Computed values

Formula	Symmetry	Method	Volumetric mass density [g/cm³]	Formation energy ΔE_cp relative to the most competing phases [meV atom⁻¹]
CuF6Sn	P-1	r2SCAN+U	4.71	-56